Simulation summary

Q: What does r2SCAN+U give for Fe<sub>3</sub>O<sub>2</sub>F<sub>2</sub> in Pmma, No. 51 (remark: has imaginary modes)?
A: The phonon ω<sub>min</sub> (imaginary modes negative) is -394 cm-1, the upper limit of the phonon spectrum is 648 cm-1 and the highest zone-centre LO frequency is 644 cm-1.

Q: What does r2SCAN+U give for Sr<sub>2</sub>YFe<sub>2</sub>AlO<sub>7</sub> in Ima2, No. 46 (remark: has imaginary modes)?
A: The phonon ω<sub>min</sub> (imaginary modes negative) is -21 cm-1, the upper limit of the phonon spectrum is 873 cm-1 and the highest zone-centre LO frequency is 869 cm-1.

Q: What does r2SCAN+rVV10 give for BiMo<sub>2</sub>O<sub>7</sub>(O<sub>3</sub>) in P2<sub>1</sub>/m, No. 11 (remark: has imaginary modes)?
A: The phonon ω<sub>min</sub> (imaginary modes negative) is -46 cm-1 and the upper limit of the phonon spectrum is 1083 cm-1.

Q: What does DFT-r2SCAN give for TiNiGa in P-62m, No. 189 (remark: has imaginary modes)?
A: The phonon ω<sub>min</sub> (imaginary modes negative) is -44 cm-1 and the upper limit of the phonon spectrum is 310 cm-1.

Task: estimate the DFT-r2SCAN result for Ba<sub>2</sub>TbSbO<sub>6</sub> in Fm-3m, No. 225 (remark: has imaginary modes).
Answer: phonon ω<sub>min</sub> (imaginary modes negative) -29 cm-1 and upper limit of the phonon spectrum 764 cm-1

Task: estimate the DFT-r2SCAN result for In3VO7 in Cmcm (remark: has imaginary modes).
Answer: phonon ω<sub>min</sub> (imaginary modes negative) -273 cm-1 and upper limit of the phonon spectrum 1025 cm-1

Task: estimate the DFT-r2SCAN result for LaSc(AsO4)2 in P-3m1 (remark: has imaginary modes).
Answer: phonon ω<sub>min</sub> (imaginary modes negative) -102 cm-1, upper limit of the phonon spectrum 988 cm-1 and highest zone-centre LO frequency 958 cm-1

Task: estimate the DFT-r2SCAN result for ordered SrHf<sub>0.5</sub>Zr<sub>0.5</sub>O<sub>3</sub> in Fm-3m, No. 225 (remark: has imaginary modes).
Answer: phonon ω<sub>min</sub> (imaginary modes negative) -174 cm-1 and upper limit of the phonon spectrum 867 cm-1

Q: What does r2SCAN+U give for LaVO3 in Imma (remark: has imaginary modes)?
A: The phonon ω<sub>min</sub> (imaginary modes negative) is -421 cm-1 and the upper limit of the phonon spectrum is 693 cm-1.

Q: What does r2SCAN+U give for GeVF<sub>5</sub> in C2/c, No. 15 (remark: has imaginary modes)?
A: The phonon ω<sub>min</sub> (imaginary modes negative) is -41 cm-1, the upper limit of the phonon spectrum is 657 cm-1 and the highest zone-centre LO frequency is 657 cm-1.

Q: What does DFT-r2SCAN give for Sr<sub>4</sub>Cu<sub>3</sub>Mn<sub>2</sub>O<sub>4</sub>S<sub>4</sub> in Ibam, No. 72 (remark: has imaginary modes)?
A: The phonon ω<sub>min</sub> (imaginary modes negative) is -97 cm-1 and the upper limit of the phonon spectrum is 527 cm-1.

Q: What does DFT-r2SCAN give for L12 Ni3Pt in Pm-3m (remark: has imaginary modes)?
A: The phonon ω<sub>min</sub> (imaginary modes negative) is -119 cm-1 and the upper limit of the phonon spectrum is 276 cm-1.

Q: What does DFT-r2SCAN give for CuMg<sub>31</sub>O<sub>32</sub> in Pm-3m, No. 221 (remark: has imaginary modes)?
A: The phonon ω<sub>min</sub> (imaginary modes negative) is -32 cm-1, the upper limit of the phonon spectrum is 698 cm-1 and the highest zone-centre LO frequency is 697 cm-1.

Task: estimate the r2SCAN+rVV10 result for HgGeSe in Pmn21 (remark: has imaginary modes).
Answer: phonon ω<sub>min</sub> (imaginary modes negative) -10 cm-1, upper limit of the phonon spectrum 237 cm-1 and highest zone-centre LO frequency 236 cm-1

Task: estimate the r2SCAN+U result for Cu<sub>2</sub>MnF<sub>8</sub> in I-42m, No. 121 (remark: has imaginary modes).
Answer: phonon ω<sub>min</sub> (imaginary modes negative) -83 cm-1

Task: estimate the r2SCAN+rVV10 result for V<sub>4</sub>SiTe<sub>8</sub> in F-43m, No. 216 (remark: has imaginary modes).
Answer: phonon ω<sub>min</sub> (imaginary modes negative) -158 cm-1 and upper limit of the phonon spectrum 303 cm-1

Task: estimate the DFT-r2SCAN result for SrZrO<sub>3</sub> in P4/mbm, No. 127 (remark: has imaginary modes).
Answer: phonon ω<sub>min</sub> (imaginary modes negative) -111 cm-1 and upper limit of the phonon spectrum 809 cm-1

Q: What does DFT-r2SCAN give for Ba3ZnGe2O8 in P-3m1 (remark: has imaginary modes)?
A: The phonon ω<sub>min</sub> (imaginary modes negative) is -61 cm-1, the upper limit of the phonon spectrum is 874 cm-1 and the highest zone-centre LO frequency is 873 cm-1.

Q: What does DFT-r2SCAN give for ZnTiO<sub>3</sub> in R-3c, No. 167 (remark: has imaginary modes)?
A: The phonon ω<sub>min</sub> (imaginary modes negative) is -137 cm-1 and the upper limit of the phonon spectrum is 769 cm-1.

Task: estimate the DFT-r2SCAN result for Ba2SrWO6 in C2/m (remark: has imaginary modes).
Answer: phonon ω<sub>min</sub> (imaginary modes negative) -21 cm-1 and upper limit of the phonon spectrum 814 cm-1

Q: What does DFT-r2SCAN give for RbSbB2O6 in Pmn21 (remark: has imaginary modes)?
A: The phonon ω<sub>min</sub> (imaginary modes negative) is -108 cm-1, the upper limit of the phonon spectrum is 1510 cm-1 and the highest zone-centre LO frequency is 1510 cm-1.

Task: estimate the DFT-r2SCAN result for BiMgTeO<sub>6</sub> in P-31c, No. 163 (remark: has imaginary modes).
Answer: phonon ω<sub>min</sub> (imaginary modes negative) -341 cm-1

Task: estimate the DFT-r2SCAN result for RbOsF6 in R-3m (remark: has imaginary modes).
Answer: phonon ω<sub>min</sub> (imaginary modes negative) -41 cm-1 and upper limit of the phonon spectrum 680 cm-1

Task: estimate the DFT-r2SCAN result for AgMnS2 in C2/m (remark: has imaginary modes).
Answer: phonon ω<sub>min</sub> (imaginary modes negative) -22 cm-1 and upper limit of the phonon spectrum 371 cm-1

Task: estimate the DFT-r2SCAN result for Rb<sub>2</sub>RuO<sub>4</sub> in Pnma, No. 62 (remark: has imaginary modes).
Answer: phonon ω<sub>min</sub> (imaginary modes negative) -16 cm-1, upper limit of the phonon spectrum 857 cm-1 and highest zone-centre LO frequency 857 cm-1

Task: estimate the DFT-r2SCAN result for LaP<sub>3</sub>O<sub>9</sub> in C222<sub>1</sub>, No. 20 (remark: has imaginary modes).
Answer: phonon ω<sub>min</sub> (imaginary modes negative) -17 cm-1, upper limit of the phonon spectrum 1358 cm-1 and highest zone-centre LO frequency 1353 cm-1

Task: estimate the DFT-r2SCAN result for SrLaAuO3 in Cmcm (remark: has imaginary modes).
Answer: phonon ω<sub>min</sub> (imaginary modes negative) -27 cm-1, upper limit of the phonon spectrum 665 cm-1 and highest zone-centre LO frequency 665 cm-1

Q: What does DFT-r2SCAN give for K2LaTa5O15 in P4/mbm (remark: has imaginary modes)?
A: The phonon ω<sub>min</sub> (imaginary modes negative) is -67 cm-1 and the upper limit of the phonon spectrum is 976 cm-1.

Task: estimate the DFT-r2SCAN result for LaYO<sub>3</sub> in Imma, No. 74 (remark: has imaginary modes).
Answer: phonon ω<sub>min</sub> (imaginary modes negative) -104 cm-1 and upper limit of the phonon spectrum 652 cm-1

Task: estimate the DFT-r2SCAN result for BiAlF<sub>6</sub> in R-3, No. 148 (remark: has imaginary modes).
Answer: phonon ω<sub>min</sub> (imaginary modes negative) -36 cm-1, upper limit of the phonon spectrum 695 cm-1 and highest zone-centre LO frequency 692 cm-1

Task: estimate the DFT-r2SCAN result for Rb3SiF7 in P4/mbm (remark: has imaginary modes).
Answer: phonon ω<sub>min</sub> (imaginary modes negative) -17 cm-1, upper limit of the phonon spectrum 787 cm-1 and highest zone-centre LO frequency 783 cm-1

Task: estimate the DFT-r2SCAN result for K<sub>3</sub>Nd(PO<sub>4</sub>)<sub>2</sub> in P2<sub>1</sub>/m, No. 11 (remark: has imaginary modes).
Answer: phonon ω<sub>min</sub> (imaginary modes negative) -57 cm-1, upper limit of the phonon spectrum 1124 cm-1 and highest zone-centre LO frequency 1124 cm-1